Calculated properties

(010)-oriented ordered In₀.₈Ga₀.₂P₀.₂Sb₀.₈ surface (space group Cm), 6.7 Å thin film / HSE06 / E_vac − E_CBM: 4.24 eV
Y3NiSn5 (space group P31m), neutral Sn vacancy (10-fold site), 27-atom cell / HSE06 / mean density of states in a window of roughly ±0.4 eV centred on EF: 0.451 states/eV per atom